Simulation summary

When tungsten at the coherent interface between Rh(111) and Ru(0001) (one solute atom per 0.75 nm², matched at 1:1 surface cells, rotated by 0°, Ru strained by -0.6% and -0.6%) is calculated with r2SCAN (remark: not checked against measurements; an idealized interface, with no sites tried inside the Ru), the impurity segregation energy from substitutional solution in bulk rhodium, energetically most favourable site (negative if bound) is 0.19 eV.

We ran HSE06 on B on Mg's site next to Ti on Mg's site in MgO in Fm-3m (charge 0, spin 3/2, about C1 symmetry, nucleus: Mg with 6 O at 2.02 to 2.12 Å and 1 B at 2.53 Å, 4.26 Å from the atom with the most spin) (remark: a state with opposed spins is lower; the ground state is unsure) and found that its CQ(²⁵Mg) is -3.69 MHz, its asymmetry parameter η is 0.25, its net spin within the atom's Voronoi cell is 0.006 electrons and its s-projected spin magnetization within the atom's PAW sphere is 0.002 electrons.

We ran r2SCAN on zinc at the coincidence-lattice interface between the (001) faces of Cu and TiN (substituting on the most open Cu site, one solute atom per 0.83 nm², matched at 13:9 surface cells, rotated by 33.7°, TiN strained by 1.5% and 1.5%) (remark: not checked against measurements; an idealized interface, with no sites tried inside the TiN) and found that its segregation energy relative to a substitutional site in bulk Cu (negative = favorable segregation) is -0.13 eV.

When substitutional Mg on the Zr site in amorphous Zr41Si11N48 (mean over sites) is calculated with RPBE on r²SCAN geometries (remark: not checked against measurements; a learned potential made the glass; some hops differ from the host atom's; sites were chosen for an easy hop of the host's atom), the binding energy to a neighboring Zr vacancy (positive = attractive) is -0.34 eV and the Ea(vacancy hop) − Ea(Zr self-hop), from barrier difference minus vacancy binding is -1.04 eV.

We ran optB88-vdW//rev-vdW-DF2 on SiH3SiH2SiH2* on Co/Si-terminated CoSi(100) precovered with 3.4 CO/nm² (1.17 nm² cell) (remark: the same calculation in rev-vdW-DF2 missed its lab check on clean surfaces; an adsorbate has partly split; an adsorbed state may be short-lived) and found that its E_ads − E_ads(clean surface), positive if weaker is 0.53 eV.

We ran HSE06 on a substitutional Be impurity complexed with a substitutional N impurity in cubic diamond (C) (charge 0, spin 1/2, about Cs symmetry, nucleus: C with 4 C at 1.49 to 1.55 Å, 1.49 Å from the atom with the most spin) and found that its smallest-magnitude principal component of the carbon-13 HFC tensor is -8.45 MHz, its ¹³C hyperfine tensor eigenvalue with the second-largest absolute value is -13.5 MHz, its ¹³C hyperfine principal value Azz (largest in magnitude) is -14.6 MHz and its core-polarization contribution to the ¹³C isotropic hyperfine coupling constant is 0.04 MHz.

When N-site P in AlN (net spin 1 μB at charge +1 and 0 μB at charge 0) is calculated with HISS (remark: this method missed its lab check), the trap level Et − Ev (+/0) is 1.30 eV and the trap depth Ec − Et (+/0) is 5.31 eV.

We ran r²SCAN-D4/SMD//B3LYP-D4 on attack by H2O2, with retention of its O–O bond, that ruptures the Hf–O bond of a HfF3-OHf(OH)3 cluster representing HfO2 in aqueous medium (3 further explicit waters, etchant at 1 mol/L, a path on which the metal first binds the new group) (remark: this method missed its lab check; the change with temperature is unreliable; the metal has fewer neighbors than in many solids, so may react far more easily than its film; the metal may hold too few waters; ωB97M-V's barriers on metals are below measured ones; forms with a further bridge, which can be much lower, were left out) and found that its lg(k/s⁻¹) per bond from Eyring theory at 80 °C and c(etchant) = 1 mol/L is 4.3.

When interstitial lithium at a coherent (111) twin boundary in BP in F-43m, cubic (a rotation twin, charge +1, relative to its lowest site in the bulk on the polar fault's lower-energy side) is calculated with HSE06 on r²SCAN geometries (VASP) (remark: not checked against measurements; uncertain by about 0.005 eV from the potential step across the fault), the relative energy of the site coordinated by 3 B and 3 P atoms, 0.1 Å from the fault centre towards the anion-terminated face is 0.014 eV.

We ran r²SCAN+rVV10 on a bilayer of ZrSSe (Se-Zr-S from the bottom) on ZrSe2 in AbC BaC stacking (sites lettered from the bottom, anions in capitals, strained to a common lattice) (remark: not checked against measurements) and found that its total energy minus that of the AbC AcB-stacked structure is 1.60 meV per unit cell, its interlayer gap Δz between the interfacial atomic planes is 3.168 Å, its Δφ (electrostatic potential in vacuum, above minus below) is 10.5 mV, its interlayer shear mode (SM) frequency for rigid layers is 14.1 1/cm, its rigid-layer breathing mode frequency is 32.4 1/cm and its electron transfer between the layers (positive when the upper layer gains electrons) is 1.85 ×10¹² cm⁻².

We ran LAK on r²SCAN geometries on an O atom (bonded to 3 Ga; 3.15 Å from the defect) at an O vacancy holding two H (charge +2; as one H on metal and a hydroxyl; the missing O was bonded to 3 Ga; nearest metals Ga at 2.0 Å, Ga at 2.1 Å, Ga at 2.3 Å, Ga at 2.8 Å and Ga at 3.1 Å) in In-Ga-O in the amorphous phase (In:Ga at. ratio 1:2) (remark: such values missed their lab check; a learned potential made the glass) and found that its electric quadrupole coupling constant C_Q of the O-17 nucleus is 4.97 MHz.

When a surface C atom (bonded to 3 H, and to Cl of the adsorbate; 0.4 Å above the adsorbate-free surface's top heavy atom) beside reacted BCl3 (split into BCl2 (on O) and CH3Cl (with CH3 from the slab, with no bond to the surface)) on low-cristobalite SiO2(101) covered with OCH3 at an areal density of 4.9 nm⁻² (coverage 0.61 per nm²) is calculated with PBEsol ΔSCF on r²SCAN+rVV10 geometries (remark: its lab check passed, but had no case like this; other products may be lower), the C 1s core-level binding energy (CLBE, from the surface's pre-adsorption vacuum level, aligned to one measured peak) is 290.68 eV.

When the reaction O(surface) + 2 HCl(g) → 2 Cl(surface) + H2O(g) on initially bare anatase TiO2(001), after replacing 5.5 O per nm² by 2 Cl each (1.28 nm² cell) is calculated with r²SCAN+rVV10 (remark: not checked against measurements; a rebuilt layer, which a real surface needn't reach; the starting surface has a lower form), the coverage-averaged reaction energy, 0 → this coverage is -1.16 eV and the average reaction energy from 3.1 per nm² to this coverage is -0.36 eV.

When Ga-site Si complexed with the P vacancy in GaP (charge 0) is calculated with r2SCAN (remark: such values missed their lab check, which had only other elements; one k-point can split like atoms by about 0.3 eV), the initial-state ΔEB(Ga 2p) w.r.t. perfect crystal (avg. of 2 atoms at r = 4.0 Å from defect center, higher-valued of 2 site types at this r) is 0.10 eV, the P 2p BE(defective) − BE(pristine), initial state only, 2-atom mean for the lower-valued of 2 kinds of site at 4.0 Å from the defect centre is -0.09 eV, the initial-state ΔEB(P 2p) w.r.t. perfect crystal (avg. of 2 atoms at r = 4.0 Å from defect center, higher-valued of 2 site types at this r) is 0.24 eV, the initial-state P 2p core-level binding energy shift relative to the pristine crystal for an atom 4.8 Å from the defect center is 0.23 eV, the initial-state Ga 2p core-level binding energy shift relative to the pristine crystal for an atom 4.9 Å from the defect center is -0.22 eV and the initial-state Ga 2p core-level binding energy shift relative to the pristine crystal for an atom 5.6 Å from the defect center is -0.21 eV.

When an H atom (neighbours In at 1.91 Å (which has 5 O), In at 1.95 Å (5 O); nearest O at 2.56 and 2.57 Å) at an O vacancy holding two H (charge 0; as two H on metals; the missing O was bonded to 4 In; nearest metals In at 2.2 Å, In at 2.2 Å, In at 2.3 Å, In at 2.4 Å and Ga at 3.7 Å) in In-Ga-O in the amorphous phase (In:Ga at. ratio 2:1) is calculated with HSE06 on r²SCAN geometries (remark: such values missed their lab check, which had only other elements; a learned potential made the glass), the electric quadrupole coupling constant C_Q of the ²H nucleus is 0.038 MHz and the electric field gradient asymmetry parameter is 0.84.

We ran PBEsol on HSE06 geometries on Ge-site P complexed with an interstitial O atom in zinc-blende SiGe (an ordered alloy, charge 0, spin 1/2, about Cs symmetry, nucleus: O with 1 P at 1.59 Å and 1 Si at 1.64 Å, part of the defect, 1.59 Å from the atom with the most spin) (remark: this charge is never the stable one; probably depends on the cell's size; sensitive to the k-mesh) and found that its isotropic ¹⁷O HFCC is -22.5 MHz, its anisotropic ¹⁷O hyperfine coupling constant b (A∥ = a + 2b) is -0.17 MHz, its oxygen-17 quadrupole coupling constant (QCC) is -7.48 MHz and its net spin within the atom's Voronoi cell is 0.019 electrons.